At the vdW-DF3-opt1 level, SiC (No. 136) (uniaxial [100] strain of -3%, laterally clamped) shows an energy relative to the unstrained cell of 11.28 meV/atom and a uniaxial stress, positive in tension of -10.75 GPa. At the r²SCAN+SOC level, InGaS2Se (Cm) (+0.75% biaxial strain in the (001) plane) shows an energy relative to the unstrained cell of 0.565 meV/atom and a mean in-plane stress, positive in tension of 0.473 GPa. According to MS-B86bl, zinc-blende BeO (+2% biaxial strain parallel to (110), zero out-of-plane strain) has an energy relative to the unstrained cell of 8.663 meV/atom and a mean in-plane stress, positive in tension of 9.981 GPa. At the rev-vdW-DF2 level, CdI2-type HfS<sub>2</sub> ([1-100] axis strained uniaxially by +1.2%) shows an energy relative to the unstrained cell of 1.249 meV/atom and a uniaxial stress, positive in tension of 1.619 GPa. At the HSE06 level, AlB<sub>4</sub>N<sub>4</sub>P (No. 160) (+2.4% [11-20]/[1-100] shear strain) shows an energy relative to the unstrained cell of 2.833 meV/atom and a shear stress of 4.786 GPa. At the BEEF-vdW level, AlGa<sub>3</sub>P<sub>4</sub> (No. 115) (+1.5% biaxial strain parallel to (001), zero out-of-plane strain) shows an energy relative to the unstrained cell of 4.492 meV/atom and a mean in-plane stress, positive in tension of 2.492 GPa. According to MACE-MPA-0+D3(BJ) (machine-learned potential), Zn<sub>2</sub>CaSrCl<sub>8</sub> (No. 82) (+5.4% [001]/[110] shear strain) has an energy relative to the unstrained cell of 2.341 meV/atom and a shear stress of 0.560 GPa. At the r²SCAN level, Al<sub>2</sub>Ga<sub>2</sub>N<sub>3</sub>P (No. 35) (under biaxial strain of +1.5% in the (001) plane) shows an energy relative to the unstrained cell of 4.130 meV/atom and a mean in-plane stress, positive in tension of 3.387 GPa. At the GGA-PBEsol level, K2HfCl2I4 (C2/m) (-1.2% uniaxial strain along [001]) shows an energy relative to the unstrained cell of 0.349 meV/atom and a uniaxial stress, positive in tension of -0.261 GPa. According to GFN1-xTB (tight binding), Si2GeSn (P3m1) (-1% biaxial strain in the (10-10) plane) has an energy relative to the unstrained cell of 2.098 meV/atom and a mean in-plane stress, positive in tension of -1.358 GPa. According to GGA-PBEsol, KFrF<sub>2</sub> (No. 166) (under biaxial strain of -1.2% in the (0001) plane) has an energy relative to the unstrained cell of 0.945 meV/atom and a mean in-plane stress, positive in tension of -0.542 GPa. According to r²SCAN+D4+SOC, In<sub>2</sub>S (No. 63) (under biaxial strain of -3% in the (001) plane) (remark: doubtful) has an energy relative to the unstrained cell of 20.86 meV/atom. According to GGA-PBEsol, Sr4ZnCdBi4 (Cm) (+1.2% biaxial strain in the (001) plane) has an energy relative to the unstrained cell of 1.630 meV/atom and a mean in-plane stress, positive in tension of 0.658 GPa. According to r²SCAN+SOC, Ba<sub>3</sub>As<sub>2</sub>P<sub>4</sub>N<sub>8</sub>O<sub>6</sub> (No. 2) (uniaxial [001] strain of +2.4%, laterally clamped) has an energy relative to the unstrained cell of 4.875 meV/atom and a uniaxial stress, positive in tension of 4.626 GPa. At the SevenNet-l3i5+D3(BJ) (machine-learned potential) level, wurtzite BeS (under biaxial strain of -1.5% in the (11-20) plane) shows an energy relative to the unstrained cell of 3.757 meV/atom and a mean in-plane stress, positive in tension of -2.872 GPa. According to GFN1-xTB (tight binding), AlGa<sub>5</sub>P<sub>4</sub>As<sub>2</sub> (No. 156) ([11-20] axis strained uniaxially by +1%) has an energy relative to the unstrained cell of 0.485 meV/atom and a uniaxial stress, positive in tension of 0.658 GPa. According to PET-MAD-S 1.6+D3(BJ) (machine-learned potential), GaAl2P3 (P3m1) (-3.6% biaxial strain in the (0001) plane, other dimensions held) has an energy relative to the unstrained cell of 36.85 meV/atom and a mean in-plane stress, positive in tension of -8.858 GPa. According to GGA-PBEsol, Ba<sub>2</sub>NaKBr<sub>6</sub> (No. 146) (under biaxial strain of -0.75% in the (0001) plane) has an energy relative to the unstrained cell of 0.282 meV/atom and a mean in-plane stress, positive in tension of -0.157 GPa. According to Stillinger-Weber (force field), Hg<sub>2</sub>Cd<sub>3</sub>Se<sub>5</sub> (No. 160) (+1% biaxial strain parallel to (10-10), zero out-of-plane strain) has an energy relative to the unstrained cell of 2.119 meV/atom and a mean in-plane stress, positive in tension of 1.197 GPa. At the MACE-MPA-0+D3(BJ) (machine-learned potential) level, O1-NiO2 (P-3m1) (+1.2% shear strain between [1-100] and [0001]) (remark: doubtful: it relaxed to a cell whose proportions differ from the given one's by over 8%) shows an energy relative to the unstrained cell of 0.276 meV/atom and a shear stress of 0.633 GPa. At the r²SCAN level, InTe (No. 225) (under biaxial strain of +2.4% in the (111) plane) (remark: doubtful) shows an energy relative to the unstrained cell of 6.679 meV/atom. At the GGA-PBEsol level, Mg<sub>3</sub>BN<sub>3</sub> (No. 194) (under biaxial strain of +0.5% in the (11-20) plane) shows an energy relative to the unstrained cell of 0.318 meV/atom and a mean in-plane stress, positive in tension of 0.922 GPa. At the MACE-MPA-0 (machine-learned potential) level, KSeO<sub>2</sub>F (No. 11) ([100] axis strained uniaxially by +1.6%) shows an energy relative to the unstrained cell of 0.536 meV/atom and a uniaxial stress, positive in tension of 0.522 GPa. According to r²SCAN+D3(BJ), SnHgCuAgS<sub>4</sub> (No. 82) (+1.5% biaxial strain parallel to (100), zero out-of-plane strain) has an energy relative to the unstrained cell of 4.265 meV/atom and a mean in-plane stress, positive in tension of 1.953 GPa. At the TM level, TiO2(B) (C2/m) (+0.5% uniaxial strain along [010]) shows an energy relative to the unstrained cell of 0.171 meV/atom and a uniaxial stress, positive in tension of 1.210 GPa. According to rVV10, trigonal Se (P3121) (+3% uniaxial strain along [0001], other dimensions held) has an energy relative to the unstrained cell of 6.295 meV/atom and a uniaxial stress, positive in tension of 2.482 GPa. According to r²SCAN, BaNbP2O8 (C2/m) (+0.75% uniaxial strain along [100]) has an energy relative to the unstrained cell of 0.126 meV/atom and a uniaxial stress, positive in tension of 0.416 GPa. At the GFN1-xTB (tight binding) level, Ga2AlP2As (Imm2) (+3% biaxial strain in the (010) plane) shows an energy relative to the unstrained cell of 16.12 meV/atom and a mean in-plane stress, positive in tension of 3.724 GPa. According to GFN1-xTB (tight binding), wurtzite BeTe (P63mc) (+1.5% biaxial strain in the (11-20) plane) has an energy relative to the unstrained cell of 5.898 meV/atom and a mean in-plane stress, positive in tension of 2.887 GPa. At the vdW-DF2 level, Al<sub>3</sub>GaN<sub>4</sub> (No. 215) (under biaxial strain of +1.5% in the (001) plane) shows an energy relative to the unstrained cell of 4.123 meV/atom and a mean in-plane stress, positive in tension of 3.913 GPa. According to vdW-DF3-opt1, ZnBa<sub>2</sub>SeO<sub>6</sub> (No. 225) (+2.4% biaxial strain parallel to (001), zero out-of-plane strain) has an energy relative to the unstrained cell of 10.38 meV/atom and a mean in-plane stress, positive in tension of 5.236 GPa. At the Stillinger-Weber (force field) level, Hg<sub>3</sub>Cd<sub>3</sub>Se<sub>2</sub>Te<sub>4</sub> (No. 8) ([010] axis strained uniaxially by -1.2%) shows an energy relative to the unstrained cell of 0.731 meV/atom and a uniaxial stress, positive in tension of -0.618 GPa.